Compound, System, Method, Remark, log10 of the reaction rate per free site in s⁻¹ from the gas at 1 Torr and 400 °C, log10 of the reaction rate per free site in s⁻¹ from the gas at 1 Torr and 600 °C, log10 of the reaction rate per free site in s⁻¹ from the gas at 1 Torr and 800 °C, log10 of the reaction rate per free site in s⁻¹ from the gas at 1 Torr and 1000 °C, "lg(k/s⁻¹), adsorbed state → TS, at 400 °C", "lg(k/s⁻¹), adsorbed state → TS, at 600 °C"
otherwise H-covered Si(001)-2×1 with rebonded SB steps, "reaction SiHCl3(g) → SiCl3* + H* (dissociative adsorption) at the two atoms of the upper terrace's last dimer (bare Si and bare Si), 4.73 nm² cell", transition-state theory on rev-vdW-DF2//r2SCAN+rVV10, r2SCAN+rVV10 missed its lab check on barriers, 0.5, 0.7, 0.9, 1.0, 9.0, 9.6